DFT results

Al3PtHf2 [P6_3/mmc, No. 194]
functional: r2SCAN
ωp: 2.96 eV
Fermi-surface rms average of vF: 3.14 ×10⁵ m/s
ρλ: 19.7 ×10⁻¹⁶ Ω m²
ωp,min: 2.06 eV
largest principal plasma frequency: 4.22 eV
best-axis ρλ: 10.8 ×10⁻¹⁶ Ω m²

Cs4K2CuSi2O8 [P42/mnm]
functional: r2SCAN
effective mass of electrons: 40.00 m0

ScCuCs2Br6 [Fm-3m, No. 225]
functional: r2SCAN+rVV10
energy above the hull (EAH): 32 meV atom⁻¹
cohesive energy: 3.58 eV atom⁻¹
calculated density: 4.70 g/cm^3

Mo3Tb2Si4 [P2_1/c, No. 14]
functional: r2SCAN
average volume per atom: 17 Å³ per atom

BaLaCuCmO5 [Cmmm, No. 65]
functional: HSE06
calculated band gap: 3.3 eV

BiRhTh [F-43m, No. 216]
functional: r2SCAN+rVV10
G-modulus: 45.8 GPa
Young's modulus (Y): 121 GPa
Poisson's ratio σ: 0.33
calculated density: 11.7 g/cm^3
B: 116 GPa
universal anisotropy index A^U: 0.51

Ir2ZrScCa [I-4m2, No. 119]
functional: r2SCAN
number of electrons in occupied 3d states per Sc atom: 1.8
centre of gravity of the occupied Sc 3d states with respect to the Fermi energy: -2.15 eV
number of electrons in occupied 4d states per Zr atom: 3.0
centre of gravity of the occupied Zr 4d states with respect to the Fermi energy: -2.42 eV
number of electrons in occupied 5d states per Ir atom: 8.2
centre of gravity of the occupied Ir 5d states with respect to the Fermi energy: -2.77 eV

U2PaCs2S6 [C2/m, No. 12]
functional: r2SCAN+rVV10
spin splitting between the valence band edges: 2.67 eV
E_CBM(opposite spin) − E_CBM: 0.44 eV